{"compound": "orthorhombic ZrNiSi2", "space_group": "Cmcm, orthorhombic", "method": "HSE06", "remark": "doubtful: it includes the strain energy of another functional's geometry", "formation energy per atom [eV per atom]": -0.82}
{"compound": "tetragonal HfFeAl5", "space_group": "P4/mmm, tetragonal", "system": "Co atom occupying a Fe lattice site (CoFe), 1 in every 4 substituted", "method": "PBEsol", "D(E) averaged from about 0.4 eV below to about 0.4 eV above EF [states/eV per atom]": 0.383}
{"compound": "FePd5Au2", "space_group": "I4/mmm", "system": "Mn substituting for Fe, 1 in 4", "method": "HSE06", "remark": "doubtful: the cells may be in different spin or electronic states, so their differences needn't come from the stated change", "total spin moment per cell [μB]": 0.054}
{"compound": "orthorhombic W2Si (010) surface", "space_group": "Fddd, orthorhombic", "system": "film thickness 4.2 Å", "method": "PBEsol", "surface energy per unit area [J/m^2]": 2.69}
{"compound": "cubic ScTiCo2", "space_group": "Fm-3m, cubic", "method": "LDA", "calculated VBM–CBM gap [eV]": 0.00}
{"compound": "trigonal Mg3NbCo8", "space_group": "P3m1, trigonal", "system": "Cu atom occupying a Mg lattice site (CuMg) (next to 12 Co, 3 Mg and 1 Nb), 1 in every 9 substituted", "method": "r2SCAN", "ΔE_sub [eV]": 0.49}
{"compound": "Tl2BiAsTe4", "space_group": "P2/m", "system": "neutral O interstitial, 32-atom cell, from the pure elements", "method": "optPBE-vdW", "remark": "doubtful: it includes the strain energy of another functional's geometry", "defect formation energy [eV]": 0.17}
{"compound": "BaSr2Au6", "system": "(10-10) film, about 7 Å thick ({11-20} on the underlying hexagonal axes), with Cu for the outermost Au", "method": "LDA", "D(E) averaged from about 0.2 eV below to about 0.2 eV above EF [states/eV per atom]": 0.387}